Computed values

magnesia, zinc interstitial (Zn_i), neutral, 1e20 defects/cm³
functional: PBEsol (partly with r²SCAN force constants) + T-matrix and Boltzmann transport
remark: the same calculation in r2SCAN missed its lab check
mean phonon relaxation rate due to defect scattering at 2 THz: 9.8 ns⁻¹
mean phonon relaxation rate due to defect scattering at 3 THz: 380 ns⁻¹
mean phonon relaxation rate due to defect scattering at 4 THz: 140 ns⁻¹
mean phonon relaxation rate due to defect scattering at 6 THz: 300 ns⁻¹
mean phonon relaxation rate due to defect scattering at 8 THz: 270 ns⁻¹
mean phonon relaxation rate due to defect scattering at 12 THz: 320 ns⁻¹

shorted capacitor of wurtzite Al0.67Sc0.33N (0001) on Pt(111) and under Ti(0001), 8 cation planes thick, ordered alloy with zigzag chains of the rarer cation, fcc Pt and hcp Ti strained to fit the film, single domain, polarized away from the top interface, planes counted from the interface that the polarization points away from
functional: r²SCAN+rVV10
remark: not checked against measurements; an electrode reconstructed; an interface reacted
out-of-plane polar displacement of cations relative to anions in cation layer 7: 0.54 Å
out-of-plane polar displacement of cations relative to anions in cation layer 8: 0.59 Å

a-Ga-Zn-O (cation ratio Ga:Zn = 5:1), O atom (bonded to 2 Ga and 1 Zn; 3.00 Å from the defect) at interstitial H (charge -1; as H on metal; nearest metals Ga at 1.5 Å, Ga at 2.5 Å, Ga at 2.8 Å, Ga at 2.9 Å and Ga at 2.9 Å)
functional: DFT (r2SCAN)
remark: not checked against measurements; a learned potential made the glass; usually not the lowest form at this charge; includes a lasting rearrangement of the glass; without the cell's charged background, about 0.2 eV higher per unit of positive charge; with the core hole its sign may differ
initial-state oxygen 1s core-electron binding energy minus its mean value in the film without defects: -0.36 eV
initial-state ΔBE(O 1s) vs. the same atom without the defect: -0.13 eV

the aqueous oxidation of the Ge-Ge bond of GeH2(GeH3)-GeH3 (a cluster model of germanium) by H2O2, 1 further explicit water, etchant at 1 mol/L, one-step oxidation
functional: ωB97M-V/C-PCM//B3LYP-D4
remark: this method missed its lab check; ωB97M-V's barriers for Ge and SiGe are far above those from measured etch rates
largest free energy barrier at 25 °C measured from the reactants or any preceding minimum: 185.8 kJ/mol
log10 of the Eyring rate constant per bond (s⁻¹) at 25 °C and 1 M etchant: -19.8

added Ir atom in a-Nb2O5, Fermi level at mid-gap
functional: PBEsol on r²SCAN geometries
remark: not checked against measurements; a learned potential made the glass
charge state with the lowest formation energy: 3 e

reaction CoCp(CO)2(g) + 12 H2O(g) → Co(s) + 7 CO2(g) + 29/2 H2(g)
functional: ωB97M(2) with measured sublimation enthalpies
remark: the same calculation in ωB97M-V missed its lab check
ΔH_rxn(298 K): 5.25 eV

one Pb atom on free-standing monolayer 1T-TiS2 with one S vacancy in the upper face, where it lands from above
functional: r²SCAN+rVV10
electrons lost by Pb according to Bader charge analysis: 0.59 e
minimum Pb–S separation: 2.78 Å
minimum Pb–Ti separation: 3.23 Å

P on Si's site with added H near the interface of HfSiO4 on Si(001), 3.2 Å into the Si from interface 1, the upper (001) face of Si against HfSiO4
functional: DFT (r2SCAN)
remark: one site in one model; not checked against measurements
E(products) − E(reactants) for passivation by atom exchange with molecular H2, with εF at silicon midgap: 0.47 eV

amorphous In-Zn oxide (In:Zn = 5:1), In atom (with a share of the trapped electrons; neighbours O at 2.06, 2.15, 2.18 and 2.27 Å; nearest metal In at 2.82 Å; 2.25 Å from the defect) at an O vacancy holding one H (charge -1; as H on metal; the missing O was bonded to 3 In; nearest metals In at 1.7 Å, In at 2.0 Å, In at 2.3 Å, In at 2.9 Å and Zn at 3.4 Å)
functional: HSE06 ΔSCF on r²SCAN geometries
remark: not checked against measurements; a learned potential made the glass; the structure isn't a minimum in HSE06; it may ionize in a larger cell; metals trap two of the electrons, and in HSE06 such forms are almost never as stable as charge +1; without the cell's charged background, about 0.2 eV higher per unit of positive charge
indium 3d core-level binding energy minus its mean value in the film without defects: -0.47 eV

α-cristobalite SiO2(101) with 4.9 single silanols per nm², reaction O-W(NtBu)2(NMe2)* + H → O-W(NtBu)2(NMeCH2)* + H2 (hydrogen abstraction by a radical; following O-H* + W(NtBu)2(NMe2)2 → O-W(NtBu)2(NMe2)* + HNMe2; the grafted W is bonded to one O of the surface), 1.63 nm² cell
functional: r²SCAN+rVV10
H–H separation in the transition state (bond formed in the reaction): 1.10 Å
TS bond length of the scissile C-H bond: 1.23 Å
imaginary wavenumber of the transition state (lower limit): 837 1/cm

reactant complex of the gas-phase reaction Al(CH3CH(CH3)O)(CH3)2 + SiCl(OSiH3)3 → Al(CH3CH(CH3)O)(CH3)Cl + Si(CH3)(OSiH3)3, singlet; second reactant: a molecular model of a chloride; surface modeled: silica
functional: ωB97X-D3(BJ)
distance between the Si and C atoms that become bonded in the reaction: 3.88 Å
Mayer bond index of the Si-C bond that the reaction creates: 0.00

initial complex of RhCl3 with SiH(CH3)3 on the gas-phase ligand-exchange pathway to RhHCl2 + SiCl(CH3)3, singlet
functional: PW6B95-D3(BJ)//ωB97X-D3(BJ)
remark: not checked against measurements; a ground state's spin is unsure
enthalpy relative to the separated reactants at 298 K: -130.8 kJ/mol

added Ir atom in a-ZrSiO4, charge -1, Fermi level at mid-gap, mean over cells' lowest sites
functional: HSE06 on r²SCAN geometries
remark: not checked against measurements; a learned potential made the glass
incorporation energy relative to an isolated Ir atom: -1.81 eV

cubic silicon [Fd-3m], Co_i at the 90° Shockley partial, Burgers vector 1/6⟨112⟩, line along ⟨110⟩, glide plane (111), core structure: glide set, with the single-period reconstruction, one defect per 15.4 Å of line
functional: DFT (r2SCAN)
nearest-neighbour distance of Co in the bulk, charge state +1: 2.41 Å
Löwdin partial charge of Co in the bulk for the +1 charge state: 0.77 e
Hirshfeld moment on the Co atom in the bulk crystal (q = +1): 1.61 μ_B

the aqueous oxidation of the Ge-Ge bond of GeH2(OH)-GeH3 (a cluster model of germanium) by H2O2 with HF, 3 further explicit waters, etchant at 1 mol/L, its parts already together, multistep oxidation
functional: B3LYP-D4/C-PCM
remark: this method missed its lab check; ωB97M-V's barriers for Ge and SiGe are far above those from measured etch rates
rise in G at 25 °C evaluated between the same two points as the ωB97M-V barrier: 98.0 kJ/mol

alpha-Al2O3 [R-3c], Zn on Al's site next to a vacancy of O, in its lowest form at each charge
functional: DD-r²SCAN
remark: not checked against measurements
defect relaxation volume for q = 0: 3.2 Å3

amorphous In-Ga-Zn oxide (In:Ga:Zn = 5:1:3), Zn atom (with a share of the trapped electrons; neighbours O at 1.95, 1.99 and 2.05 Å; nearest metal In at 2.54 Å; 4.71 Å from the defect) at interstitial H (charge -1; as a hydroxyl; nearest metals Zn at 2.3 Å, In at 2.6 Å, Ga at 2.8 Å, In at 2.9 Å and Zn at 3.0 Å)
functional: HSE06 on r²SCAN geometries
remark: such values missed their lab check; a learned potential made the glass; it may ionize in a larger cell; metals trap two of the electrons, and in HSE06 such forms are almost never as stable as charge +1
⁶⁷Zn NQCC (C_Q): 11.2 MHz
electric field gradient asymmetry parameter: 0.60

reactant complex of the gas-phase protolysis TaH3Cp2 + CH3C(O)OH → TaH3(CH3C(O)O)Cp + CpH, singlet
functional: ωB97X-D3(BJ)
ΔS(298 K, 1 bar) relative to separated reactants: -158.7 J/(mol K)
Σq_Hirshfeld (atoms of reactant 1): 0.05 e

aqueous-phase Si–Ge bond scission by HF + H3O⁺ in the SiGe model cluster SiH(GeH3)2-GeH3, 3 further explicit waters, etchant at 1 mol/L, its parts already together, direct path with no adduct
functional: ωB97M-V/SMD//B3LYP-D4
remark: this method missed its lab check; a lower path may exist; ωB97M-V's barriers for Ge and SiGe are far above those from measured etch rates
gas-phase electronic term ΔE‡_gas of the Gibbs energy of activation at 25 °C: 167.1 kJ/mol
continuum solvation term of the activation Gibbs energy ΔG‡ at 25 °C: -97.1 kJ/mol
ΔZPE‡ at 25 °C: 7.8 kJ/mol
ΔH_therm contribution to ΔG‡(25 °C): 0.9 kJ/mol
activation entropy term −TΔS‡ at 25 °C: 54.6 kJ/mol

gas-phase dissociation ScCl3(NMe3) → ScCl3 + NMe3
functional: r²SCAN-D4//ωB97X-D3(BJ)
remark: not checked against measurements
ΔE_diss(0 K): 1.81 eV

Si vacancy near the SiO2/4H-SiC(11-20) interface, 2.3 Å into the 4H-SiC from interface 1, at a site bonded to 4 C
functional: hybrid DFT (HSE06)
remark: one site in one model; the defect moves or rebonds away from this site; this method missed its lab check
defect effective U parameter centered on charge state -2: 0.17 eV

slab of Ge(111) whose top-layer atoms are each capped with one H, etch step (*Ge)GeH3 + HF(g) + H2O(g) → *GeH + GeH3F(g) + H2O(g) (HF breaking the last Ge-Ge back bond, with H2O as the proton's relay), 1.25 nm² cell
functional: transition-state theory on HSE06-D3(BJ)//r²SCAN+rVV10 with a CCSD(T) cluster correction
remark: r2SCAN+rVV10 missed its lab check on barriers
log10(k/s⁻¹) for barrier crossing from the adsorbed state at 25 °C: -21.1
log10(k/s⁻¹) for barrier crossing from the adsorbed state at 250 °C: -7.8
log10(k/s⁻¹) for barrier crossing from the adsorbed state at 600 °C: -0.8

m-zirconium dioxide, V_O, threefold O site, neutral, 1e20 defects/cm³, averaged over directions
functional: r²SCAN + T-matrix and Boltzmann transport
remark: this method missed its lab check; the change in the bonds probably reaches beyond the atoms calculated; the host's anharmonic force constants fit less well than usual; a lower structure may have been missed; this charge state may not be the stable one
phonon thermal conductivity at 200 K: 14.5 W m-1 K-1
phonon thermal conductivity at 400 K: 7.37 W m-1 K-1
phonon thermal conductivity at 600 K: 5.19 W m-1 K-1

surface reaction HCOOH(ads) → HCO(ads) + OH(ads) on CH2CHCH2-covered Ru(0001) (2.9 CH2CHCH2 per nm²), 1.02 nm² cell
functional: harmonic transition-state theory on rev-vdW-DF2
remark: this method missed its lab check on clean surfaces' barriers; an adsorbed state may be short-lived
log10(k_rev/s⁻¹) at 300 °C, per site at unit coverages: 5.5